Simulation summary

Q: What does DFT (PBEsol) give for Na2AgAsS4 [I-4]?
A: The single-crystal elastic constant C33 is 31.19 GPa, the single-crystal elastic constant C44 is 10.61 GPa, the isotropic Poisson ratio (VRH) is 0.351, the longitudinal wave speed cL in a polycrystal is 3.714 km/s, the polycrystalline shear wave velocity is 1.777 km/s and the elastic-constant Debye temperature TD is 210.3 K.

Task: estimate the DFT (PBEsol) result for Ba5Ga2Al3Sn [P-6m2].
Answer: single-crystal elastic constant C33 69.08 GPa, single-crystal elastic constant C44 19.92 GPa and isotropic Poisson ratio (VRH) 0.227